Calculated properties

With ωB97M-V//ωB97X-D3(BJ), we obtain for the Cl-loss channel forming GeCl2(NSi2H6)⁻ in DEA to gaseous GeCl3(NSi2H6) (remark: not checked against measurements) a thermochemical threshold at 0 K of 0.26 eV.
With DFT-r2SCAN, we obtain for the (10-11) twin boundary in WC-type WC (remark: not checked against measurements) a work of separation per unit area of 5.95 J/m^2.
With ωB97X-D3(BJ), we obtain for gaseous B(OEt)2⁺ (singlet, cation of: diethoxoboron) a B–O distance (center to ligand) of 1.257 Å and an angle O-B-O of 175 deg.
Calculations on the gas-phase fragmentation of AsOI⁺ to O⁺ and neutral AsI with ωB97M-V//ωB97X-D3(BJ) (remark: not checked against measurements) yield a reaction energy for dissociation at 0 K of 9.27 eV.